Computed values

- PbBa$_{7}$Si$_{4}$O$_{16}$ [Pm]: r2SCAN average Ba nearest-neighbor distance 2.640 angstrom, average Pb nearest-neighbor distance 2.480 angstrom